* orthorhombic Nb$_{2}$AsP in Imm2: LDA volume per atom 16.0 A^3/atom
* Mg2AgSn2 in I41/amd: PBEsol formation energy from the elements -0.12 eV/atom